Calculations on Pa3SiN6 in Cmc21 with r2SCAN yield an effective DOS Nv (T = 300 K) of 2.6e+20 per cm³, a separation of the two highest valence bands in the VBM spin channel of 0.17 eV and a magnitude of the VBM offset between spin channels of 2.05 eV.

With r2SCAN+rVV10, we obtain for C₁₂H₁₂CoO₆ in #14 an effective DOS Nv (T = 300 K) of 2.5e+20 per cm³, a separation of the two highest valence bands in the VBM spin channel of 0.00 eV and a magnitude of the VBM offset between spin channels of 0.69 eV.

With r2SCAN+rVV10, we obtain for Cs₂Ag₂US₄ in #12 an effective DOS Nv (T = 300 K) of 1.2e+20 per cm³, a separation of the two highest valence bands in the VBM spin channel of 0.33 eV and a magnitude of the VBM offset between spin channels of 0.81 eV.

Calculations on UFe4P12 in Im-3 with r2SCAN yield an effective DOS Nv (T = 300 K) of 1.1e+19 per cm³, a separation of the two highest valence bands in the VBM spin channel of 0.07 eV and a magnitude of the VBM offset between spin channels of 0.06 eV.

Calculations on Gd3YFe4O12 in Pm with r2SCAN+U yield an effective DOS Nv (T = 300 K) of 1.1e+20 per cm³, a separation of the two highest valence bands in the VBM spin channel of 0.00 eV and a magnitude of the VBM offset between spin channels of 0.00 eV.

With r2SCAN, we obtain for Rb2SrPu3O12 in P-1 an effective DOS Nv (T = 300 K) of 7.1e+20 per cm³, a separation of the two highest valence bands in the VBM spin channel of 0.31 eV and a magnitude of the VBM offset between spin channels of 0.58 eV.

With r2SCAN+rVV10, we obtain for plutonium tetrabromide in #15 an effective DOS Nv (T = 300 K) of 1.3e+20 per cm³, a separation of the two highest valence bands in the VBM spin channel of 0.04 eV and a magnitude of the VBM offset between spin channels of 0.21 eV.

Calculations on Ca2Cr3O8 in P-1 with r2SCAN+U yield an effective DOS Nv (T = 300 K) of 2.6e+20 per cm³, a separation of the two highest valence bands in the VBM spin channel of 0.16 eV and a magnitude of the VBM offset between spin channels of 1.09 eV.

Calculations on InRuF₆ in #148 with r2SCAN yield an effective DOS Nv (T = 300 K) of 2.2e+21 per cm³, a separation of the two highest valence bands in the VBM spin channel of 0.00 eV and a magnitude of the VBM offset between spin channels of 0.43 eV.

With r2SCAN, we obtain for BaCuCrS₃ in #63 an effective DOS Nv (T = 300 K) of 2.5e+19 per cm³, a separation of the two highest valence bands in the VBM spin channel of 0.12 eV and a magnitude of the VBM offset between spin channels of 0.04 eV.

With r2SCAN+U, we obtain for NaMo₃O₄(PO₄)₃ in #2 an effective DOS Nv (T = 300 K) of 2.5e+20 per cm³, a separation of the two highest valence bands in the VBM spin channel of 0.18 eV and a magnitude of the VBM offset between spin channels of 0.07 eV.

Calculations on KLi₆WO₆ in #166 with r2SCAN+U yield an effective DOS Nv (T = 300 K) of 1.6e+21 per cm³, a separation of the two highest valence bands in the VBM spin channel of 2.27 eV and a magnitude of the VBM offset between spin channels of 2.28 eV.